Compound  Theory  Remark  Ec − EF at the interface [eV]  EF − Ev at the interface [eV]
TiCr₂/SiGe (110) metal-semiconductor junction  r²SCAN with HSE06 band edges  this method failed its lab check  0.72  0.31
V₅Si₃/Si (110) metal-semiconductor junction, with interfacial P  r²SCAN with HSE06 band edges  this method failed its lab check  0.52  0.60